First-principles data

## tetragonal YOCl
r2SCAN+rVV10 results
ρ: 4.66 g cm⁻³
E_compound − E_competing phases: -108 meV atom⁻¹
atomisation energy per atom: 6.34 eV per atom

## Sn2Hf5B8 (P-3m1, #164)
r2SCAN, for its lowest face results
surface formation energy per unit area: 0.43 J/m^2
workfunction ϕ: 4.86 eV

## Be4PoSe3 (I-42m, #121)
hybrid DFT (HSE06) results
theoretical direct band gap: 2.83 eV
theoretical fundamental gap including spin–orbit effects: 2.21 eV

## PdLi2S (F-43m, #216)
DFT (r2SCAN) results
formation energy: -0.7 eV per atom

## Bi2GeS4 (R-3m, #166)
r2SCAN+D4 results
ρ: 5.96 g cm⁻³
E_compound − E_competing phases: 70 meV atom⁻¹

## Al7MnTa4 (R-3m, #166), (02-21) surface plane
DFT (r2SCAN) results
surface energy σ: 2.0 J/m^2

## Al7Zn7CuGeP8S8 (Cm, #8)
r2SCANh results
formation energy: -0.8 eV per atom

## IrRaO3 (Pnma, #62)
DFT (r2SCAN) results
ρ: 9.99 g cm⁻³
E_compound − E_competing phases: -23 meV atom⁻¹
atomisation energy per atom: 5.20 eV per atom
electronic density of states at the Fermi level N(EF): 0.54 per eV per atom